Calculated properties

Pt2Ge (P63/mmc, #194) by DFT-PBEsol → density of states N(E) averaged over approximately EF ± 0.2 eV 0.552 states/eV per atom